Simulation summary

Calculations on Mo2 N3 [Cm, no. 8] with PBEsol yield a shear modulus (Hill average) of 172.5 GPa, a Young's modulus (Hill average) of 423.5 GPa, a Poisson's ratio (Hill average) of 0.227, a longitudinal speed of sound in a polycrystal of 8.180 km/s, a transverse speed of sound in a polycrystal of 4.859 km/s and an elastic Debye temperature of 728.5 K.
Calculations on Ba1 Cs2 S4 Th1 [P2/m, no. 10] with PBEsol yield a shear modulus (Hill average) of 19.09 GPa, a Young's modulus (Hill average) of 48.72 GPa and a Poisson's ratio (Hill average) of 0.276.
Calculations on BaZnIn [C2/m] with PET-OMat-S (machine-learned potential) (remark: doubtful: it relaxed to a cell whose proportions differ from the given one's by over 8%) yield a shear modulus (Hill average) of 13.21 GPa, a Young's modulus (Hill average) of 33.90 GPa, a Poisson's ratio (Hill average) of 0.283, a longitudinal speed of sound in a polycrystal of 2.760 km/s, a transverse speed of sound in a polycrystal of 1.519 km/s and an elastic Debye temperature of 161.0 K.
With PBEsol, we obtain for B1 Mg3 N3 [P4/mmm, no. 123] a shear modulus (Hill average) of 51.13 GPa, a Young's modulus (Hill average) of 134.2 GPa, an elastic constant C11 of 277.4 GPa, an elastic constant C12 of 21.74 GPa and an elastic constant C13 of 51.35 GPa.
With EAM (force field), we obtain for Ag2 Al4 Cu3 [Imm2, no. 44] a shear modulus (Hill average) of 38.22 GPa, a Young's modulus (Hill average) of 103.6 GPa, a highest zone-centre vibration of the computed cell of 278.3 cm⁻¹, an energy of mixing from Cu5Al4 and Ag5Al4 in the I4/mmm structure of 9.119 meV/atom, a Poisson's ratio (Hill average) of 0.355 and a longitudinal speed of sound in a polycrystal of 5.249 km/s.
Calculations on In2 N2 Sr1 [P63/mmc, no. 194] with PET-MAD-S 1.6+D3(BJ) (machine-learned potential) yield a shear modulus (Hill average) of 56.10 GPa, a Young's modulus (Hill average) of 141.1 GPa, an elastic constant C11 of 177.5 GPa, an elastic constant C12 of 49.29 GPa, an elastic constant C13 of 46.82 GPa and an elastic constant C33 of 240.2 GPa.
Calculations on Ge2TeSe [P4/mmm] with vdW-DF3-opt2 yield a shear modulus (Hill average) of 44.42 GPa, a Young's modulus (Hill average) of 105.2 GPa and a Poisson's ratio (Hill average) of 0.185.
Calculations on Cd3 Hg1 S1 Se3 [Amm2, no. 38] with MACE-MPA-0 (machine-learned potential) yield a shear modulus (Hill average) of 13.21 GPa, a Young's modulus (Hill average) of 35.72 GPa, a highest zone-centre vibration of the computed cell of 233.7 cm⁻¹, an energy of mixing from Cd4SSe3 and Hg4SSe3 in the Amm2 structure of 5.313 meV/atom, a Poisson's ratio (Hill average) of 0.353 and a longitudinal speed of sound in a polycrystal of 3.194 km/s.
With PET-OMat-S (machine-learned potential), we obtain for Al1 La3 Zn2 [P4/mmm, no. 123] a shear modulus (Hill average) of 23.18 GPa, a Young's modulus (Hill average) of 59.45 GPa, an elastic constant C11 of 62.00 GPa, an elastic constant C12 of 37.31 GPa, an elastic constant C13 of 37.31 GPa and an elastic constant C33 of 61.80 GPa.
With PET-OMat-S (machine-learned potential), we obtain for Eu1 S2 [Immm, no. 71] a shear modulus (Hill average) of 19.38 GPa, a Young's modulus (Hill average) of 49.14 GPa, a highest zone-centre vibration of the computed cell of 498.8 cm⁻¹, a Poisson's ratio (Hill average) of 0.268, a longitudinal speed of sound in a polycrystal of 3.565 km/s and a transverse speed of sound in a polycrystal of 2.008 km/s.
Calculations on BaLaPd2Sb2 [P-3m1] with MACE-MPA-0 (machine-learned potential) yield a shear modulus (Hill average) of 24.79 GPa, a Young's modulus (Hill average) of 65.17 GPa, an elastic constant C11 of 114.5 GPa, an elastic constant C12 of 64.32 GPa, an elastic constant C13 of 38.57 GPa and an elastic constant C33 of 59.95 GPa.
With PET-OMAD-S (machine-learned potential), we obtain for Al2InB3P3Sb3 [P31m] a shear modulus (Hill average) of 52.17 GPa, a Young's modulus (Hill average) of 129.4 GPa, a highest zone-centre vibration of the computed cell of 654.9 cm⁻¹, an energy of mixing from InBPSb and AlBPSb in the P3m1 structure of -2.936 meV/atom, a Poisson's ratio (Hill average) of 0.241 and a Vickers hardness (empirical estimate) of 7.878 GPa.
Calculations on Ge2 N1 Sc2 Ti2 [I4/mmm, no. 139] with PET-MAD-S 1.6 (machine-learned potential) yield a shear modulus (Hill average) of 56.05 GPa, a Young's modulus (Hill average) of 144.2 GPa, an elastic constant C11 of 209.1 GPa, an elastic constant C12 of 92.19 GPa, an elastic constant C13 of 50.19 GPa and an elastic constant C33 of 211.2 GPa.
With PET-OMat-S (machine-learned potential), we obtain for Ga5 Rh1 Zr3 [P-62m, no. 189] a shear modulus (Hill average) of 57.94 GPa, a Young's modulus (Hill average) of 149.3 GPa, an elastic constant C11 of 171.7 GPa, an elastic constant C12 of 79.59 GPa, an elastic constant C13 of 95.55 GPa and an elastic constant C33 of 176.8 GPa.
With PET-OMat-S (machine-learned potential), we obtain for Al1 As6 Ga5 In2 Sb2 [Fmm2, no. 42] a shear modulus (Hill average) of 30.38 GPa, a Young's modulus (Hill average) of 76.33 GPa, a highest zone-centre vibration of the computed cell of 321.3 cm⁻¹, an energy of mixing from InAl3SbAs3 and InGa3SbAs3 in the Pmm2 structure of 3.853 meV/atom, a Poisson's ratio (Hill average) of 0.256 and a Vickers hardness (empirical estimate) of 4.587 GPa.
With PBEsol, we obtain for Ag1 Cl3 Mg1 [R-3, no. 148] a shear modulus (Hill average) of 7.26 GPa, a Young's modulus (Hill average) of 20.64 GPa, an elastic constant C11 of 68.61 GPa, an elastic constant C12 of 41.26 GPa and an elastic constant C13 of 34.10 GPa.
Calculations on Ca2 P2 Sr1 [P-3m1, no. 164] with PET-MAD-S 1.6 (machine-learned potential) yield a shear modulus (Hill average) of 24.34 GPa, a Young's modulus (Hill average) of 61.18 GPa, a Poisson's ratio (Hill average) of 0.257, a longitudinal speed of sound in a polycrystal of 5.284 km/s, a transverse speed of sound in a polycrystal of 3.022 km/s and an elastic Debye temperature of 326.8 K.
Calculations on Br1 Te1 Y1 [Pmmn, no. 59] with MACE-MPA-0+D3(BJ) (machine-learned potential) yield a shear modulus (Hill average) of 14.54 GPa, a Young's modulus (Hill average) of 36.14 GPa and a Poisson's ratio (Hill average) of 0.243.
Calculations on Hf2 Ir1 O8 Ti1 [Cmm2, no. 35] with PBEsol (remark: doubtful) yield a shear modulus (Hill average) of 94.12 GPa, a Young's modulus (Hill average) of 249.5 GPa, a Poisson's ratio (Hill average) of 0.326, a longitudinal speed of sound in a polycrystal of 6.455 km/s, a transverse speed of sound in a polycrystal of 3.282 km/s and an elastic Debye temperature of 485.4 K.
Calculations on Cs8AgAu3Bi4 [C2/m] with PET-OMAD-S (machine-learned potential) yield a shear modulus (Hill average) of 2.87 GPa, a Young's modulus (Hill average) of 8.00 GPa, a highest zone-centre vibration of the computed cell of 166.9 cm⁻¹, an energy of mixing from Cs2AuBi and Cs2AgBi in the Cmcm structure of 0.384 meV/atom, a Poisson's ratio (Hill average) of 0.392 and a longitudinal speed of sound in a polycrystal of 1.584 km/s.
With PET-OMat-S (machine-learned potential), we obtain for Nb4NiPt3Si8 [I-42m] a shear modulus (Hill average) of 74.97 GPa, a Young's modulus (Hill average) of 194.5 GPa, a highest zone-centre vibration of the computed cell of 353.6 cm⁻¹, an energy of mixing from NbNiSi2 and NbPtSi2 in the P4/nmm structure of -5.122 meV/atom, a Poisson's ratio (Hill average) of 0.297 and a longitudinal speed of sound in a polycrystal of 5.540 km/s.
With HSE06, we obtain for inverse perovskite Ba3PbO [Pm-3m, no. 221] a shear modulus (Hill average) of 27.27 GPa, a Young's modulus (Hill average) of 65.97 GPa, an elastic constant C11 of 69.75 GPa, an elastic constant C12 of 21.91 GPa, an elastic constant C44 of 29.76 GPa and a Poisson's ratio (Hill average) of 0.210.
Calculations on Al1 Ga3 P2 Sb2 [Pm, no. 6] with PBEsol yield a shear modulus (Hill average) of 36.94 GPa, a Young's modulus (Hill average) of 93.21 GPa, a highest zone-centre vibration of the computed cell of 395.0 cm⁻¹, an energy of mixing from Ga2PSb and Al2PSb in the Pmn21 structure of -12.83 meV/atom, a Poisson's ratio (Hill average) of 0.262 and a Vickers hardness (empirical estimate) of 5.578 GPa.
With EAM (force field), we obtain for Ag4 Au1 Mg2 Pd5 [Cm, no. 8] a shear modulus (Hill average) of 28.23 GPa, a Young's modulus (Hill average) of 77.92 GPa, a highest zone-centre vibration of the computed cell of 313.9 cm⁻¹, an energy of mixing from Mg2Pd5Au5 and Mg2Pd5Ag5 in the C2/m structure of 4.065 meV/atom, a Poisson's ratio (Hill average) of 0.380 and a longitudinal speed of sound in a polycrystal of 3.811 km/s.
With HSE06, we obtain for Hg2 Mg1 S1 Te2 [P1, no. 1] a shear modulus (Hill average) of 15.71 GPa, a Young's modulus (Hill average) of 42.07 GPa, a Poisson's ratio (Hill average) of 0.339, a longitudinal speed of sound in a polycrystal of 3.196 km/s, a transverse speed of sound in a polycrystal of 1.577 km/s and an elastic Debye temperature of 167.4 K.
Calculations on Al6 W5 [Cmmm, no. 65] with EAM (force field) yield a shear modulus (Hill average) of 42.22 GPa, a Young's modulus (Hill average) of 115.2 GPa, a highest zone-centre vibration of the computed cell of 306.2 cm⁻¹, a Poisson's ratio (Hill average) of 0.365, a longitudinal speed of sound in a polycrystal of 4.597 km/s and a transverse speed of sound in a polycrystal of 2.122 km/s.
Calculations on Cs2PdH6 [Fm-3m] with HSE06 yield a shear modulus (Hill average) of 5.47 GPa, a Young's modulus (Hill average) of 14.30 GPa, an elastic constant C11 of 19.83 GPa, an elastic constant C12 of 8.53 GPa, an elastic constant C44 of 5.36 GPa and a Poisson's ratio (Hill average) of 0.306.
Calculations on Al5 Co1 Cu1 Pt1 [P4mm, no. 99] with MACE-MPA-0 (machine-learned potential) yield a shear modulus (Hill average) of 37.49 GPa, a Young's modulus (Hill average) of 102.5 GPa, an elastic constant C11 of 183.8 GPa, an elastic constant C12 of 105.7 GPa, an elastic constant C13 of 102.9 GPa and an elastic constant C33 of 167.2 GPa.
Calculations on P2 Pt4 Sb4 Sr1 [Cc, no. 9] with PET-OMat-S (machine-learned potential) yield a shear modulus (Hill average) of 39.69 GPa, a Young's modulus (Hill average) of 105.3 GPa, a highest zone-centre vibration of the computed cell of 335.4 cm⁻¹, an energy of mixing from SrPt4Sb6 and SrPt4P6 in the C2/c structure of 44.41 meV/atom, a Poisson's ratio (Hill average) of 0.326 and a longitudinal speed of sound in a polycrystal of 4.023 km/s.
With SevenNet-l3i5 (machine-learned potential), we obtain for La2IrRu2Ni [C2/m] a shear modulus (Hill average) of 30.13 GPa, a Young's modulus (Hill average) of 83.97 GPa, a highest zone-centre vibration of the computed cell of 200.7 cm⁻¹, an energy of mixing from La2Ru3Ni and La2Ir3Ni in the R-3m structure of -9.938 meV/atom, a Poisson's ratio (Hill average) of 0.394 and a longitudinal speed of sound in a polycrystal of 3.994 km/s.
With SevenNet-l3i5+D3(BJ) (machine-learned potential), we obtain for C2 F6 Mg1 O6 S2 [R-3, no. 148] a shear modulus (Hill average) of 10.26 GPa, a Young's modulus (Hill average) of 24.77 GPa, an elastic constant C11 of 33.58 GPa, an elastic constant C12 of -0.52 GPa, an elastic constant C13 of 7.15 GPa and an elastic constant C33 of 32.95 GPa.
Calculations on BaMg2P2O8 [R-3] with PBEsol yield a shear modulus (Hill average) of 52.03 GPa, a Young's modulus (Hill average) of 126.1 GPa, an elastic constant C11 of 206.7 GPa and an elastic constant C12 of 64.21 GPa.